Simulation summary

r2SCAN+rVV10 with HSE06 band edges run on I-42d ZnSnP₂(110) deposited on Cmc2₁ Sr₂Nb₂O₇(010) finished: valence offset (film less substrate) = 3.52 eV, conduction offset (film less substrate) = 1.19 eV
r2SCAN+rVV10 with HSE06 band edges run on I-42d ZnSnSb2(110) on F-43m YNiSb(110) finished: valence offset (film less substrate) = -0.12 eV, conduction offset (film less substrate) = -0.16 eV
r2SCAN+rVV10 with HSE06 band edges run on Cmc2₁ HfGeTe₄(010) deposited on F-43m HoNiSb(110) (remark: 4f levels left out) finished: valence offset (film less substrate) = 0.08 eV, conduction offset (film less substrate) = 0.32 eV
r2SCAN+rVV10 with HSE06 band edges run on Cmc2₁ Si₂N₂O(110) deposited on Pnma Mg₂SiO₄(010) finished: valence offset (film less substrate) = 1.58 eV, conduction offset (film less substrate) = 1.45 eV
r2SCAN+rVV10 with HSE06 band edges run on P2₁/m In₆S₇(101) deposited on P-6m2 InSe(0001) finished: valence offset (film less substrate) = 0.83 eV, conduction offset (film less substrate) = 0.43 eV
r2SCAN+rVV10 with HSE06 band edges run on P212121 GeF2(011) on Pm-3m RbHgF3(100) finished: valence offset (film less substrate) = -0.43 eV, conduction offset (film less substrate) = 2.48 eV
r2SCAN+rVV10 with HSE06 band edges run on I4122 CdAs2(100) on R-3 ZnPdF6(01-12) finished: valence offset (film less substrate) = 2.91 eV, conduction offset (film less substrate) = -0.08 eV
DFT-HSE06 run on F-43m AlP(110) deposited on P-4m2 InGaP₂(100) [zincblende (110)], coincidence cell 2 (remark: not checked against measurements) finished: valence offset (film less substrate) = -0.81 eV, conduction offset (film less substrate) = -0.34 eV
r2SCAN+rVV10 with HSE06 band edges run on P2₁3 ZrOS(110) deposited on P2₁/c LaTaO₄(100) finished: valence offset (film less substrate) = 2.05 eV, conduction offset (film less substrate) = 0.54 eV
r2SCAN+rVV10 with HSE06 band edges run on F-43m BP(110) deposited on F-43m CdTe(110) finished: valence offset (film less substrate) = 0.13 eV, conduction offset (film less substrate) = 0.79 eV
r2SCAN+rVV10 with HSE06 band edges run on F-43m SiC(110) deposited on P-3m1 SrMg₂Bi₂(0001) finished: valence offset (film less substrate) = -1.78 eV, conduction offset (film less substrate) = -0.12 eV
r2SCAN+rVV10 with HSE06 band edges run on Immm RbO(011) deposited on Fm-3m Mg₂Ge(110) finished: valence offset (film less substrate) = -0.24 eV, conduction offset (film less substrate) = 2.84 eV
r2SCAN+rVV10 with HSE06 band edges run on R-3 ZnPdF6(01-12) on Pnma YScO3(110) finished: valence offset (film less substrate) = -2.15 eV, conduction offset (film less substrate) = -4.55 eV
r2SCAN+rVV10 with HSE06 band edges run on I4/mmm Ba₂ZnN₂(001) deposited on P-62m SrAs(10-10) finished: valence offset (film less substrate) = 0.39 eV, conduction offset (film less substrate) = 1.00 eV
r2SCAN+rVV10 with HSE06 band edges run on F-43m ErAuSn(110) deposited on P-43m Cu₃TaTe₄(110) (remark: 4f levels left out) finished: valence offset (film less substrate) = 0.86 eV, conduction offset (film less substrate) = -0.75 eV
r2SCAN+rVV10 with HSE06 band edges run on I4₁/a CaZnF₄(001) deposited on F-43m BN(100) finished: valence offset (film less substrate) = -2.74 eV, conduction offset (film less substrate) = -0.71 eV
r2SCAN+rVV10 with HSE06 band edges run on C2/c Nb₂O₅(100) deposited on R-3c LaAlO₃(0001) finished: valence offset (film less substrate) = 0.76 eV, conduction offset (film less substrate) = -0.37 eV
r2SCAN+rVV10 with HSE06 band edges run on P4/nmm SmSF(001) deposited on R-3 CaSnF₆(11-20) (remark: 4f levels left out) finished: valence offset (film less substrate) = 3.77 eV, conduction offset (film less substrate) = -2.16 eV
r2SCAN+rVV10 with HSE06 band edges run on F-43m TiPtGe(100) deposited on Pnma SrHfO₃(010) finished: valence offset (film less substrate) = 3.43 eV, conduction offset (film less substrate) = -0.81 eV
r2SCAN+rVV10 with HSE06 band edges run on R-3 ZnGeO₃(0001) deposited on F-43m CdS(111)A finished: valence offset (film less substrate) = -1.29 eV, conduction offset (film less substrate) = 1.06 eV
r2SCAN+rVV10 with HSE06 band edges run on P6₃mc KSnAs(10-10) deposited on I-42d CuAlTe₂(001) finished: valence offset (film less substrate) = 1.16 eV, conduction offset (film less substrate) = -0.09 eV
r2SCAN+rVV10 with HSE06 band edges run on Pnma Sb₂S₃(100) deposited on Pm-3m Ca₃BiN(110) finished: valence offset (film less substrate) = -1.65 eV, conduction offset (film less substrate) = -0.57 eV
r2SCAN+rVV10 with HSE06 band edges run on Ia-3 Lu₂O₃(110) deposited on Fm-3m PbS(110) finished: valence offset (film less substrate) = -2.47 eV
DFT-HSE06 run on I-42d ZnGeAs2(110) on I-42d MgSiAs2(110) (remark: not checked against measurements) finished: valence offset (film less substrate) = 0.61 eV, conduction offset (film less substrate) = -0.09 eV